We ran DFT (r2SCAN) on tetragonal Os2Be in I4/mmm and found that its formation energy from the elements is -0.12 eV/atom.

When monoclinic AuSbTe in Pc is calculated with r2SCAN+D4, the atomic volume is 29.3 Å^3/atom.

When rhombohedral Ca2SeS in R-3m is calculated with a calculation of effective masses (r2SCAN on HSE06's structure, without spin-orbit coupling), the average hole effective mass is 0.78 mₑ, the electron DOS mass is 1.06 mₑ, the smallest principal value of the conduction-band effective mass tensor is 0.42 mₑ, the largest principal value of the conduction-band effective mass tensor is 0.42 mₑ, the vertical energy gap from the conduction band edge to the next band up is 2.76 eV and the valence-band DOS effective mass is 1.22 mₑ.

We ran phonons alone in PBEsol, at 300 K on Mg3In2B2 in P-6m2 and found that its electron mean free path at 300 K is 13.3 nm.